Simulation summary

| crystal | symmetry | case | functional | remark | ⁹¹Zr Fermi contact term A_iso [MHz] |
|---|---|---|---|---|---|
| monoclinic O2Zr | P21/c | oxygen–tantalum complex (O(i)–Ta(Zr)), charge 0, spin 1/2, about C1 symmetry, nucleus: Zr with 8 O at 2.05 to 2.39 Å, 2.19 Å from the atom with the most spin | r²SCAN on HSE06 geometries | this charge is never the stable one; the isotropic part is numerically unsure by about 3 MHz; the isotropic part lacks core polarization; in a test radical the isotropic part was over 25% off the all-electron value | 10.8 |